Task: estimate the harmonic transition-state theory on RPBE//rev-vdW-DF2 result for the formation of 2 H* from surface-bound H₂ on the (110) facet of Mo with C₆H₆ already adsorbed at an areal density of 1.1 nm⁻² (lateral cell area: 1.75 nm²).
Answer: log10(k_1/s⁻¹), forward step, T = 200 °C 13.0, log10(k_1/s⁻¹), forward step, T = 300 °C 13.1, log10(k_1/s⁻¹), forward step, T = 400 °C 13.1, common logarithm of the rate constant of the back reaction in s⁻¹ per site, at 300 °C and unit coverages 5.1 and log10(reaction probability per collision from the gas) at 300 °C, site blocking by the layer ignored -0.2

Task: estimate the harmonic transition-state theory on RPBE//rev-vdW-DF2 result for the reaction of adsorbed RuOF₄ with adsorbed BH₂ to form adsorbed RuOF₃ and BH₂F on Ru(0001).
Answer: log10 k_fwd (s⁻¹ per site, unit coverages) at 200 °C 7.4, log10 k_fwd (s⁻¹ per site, unit coverages) at 300 °C 8.4 and log10 k_fwd (s⁻¹ per site, unit coverages) at 400 °C 9.2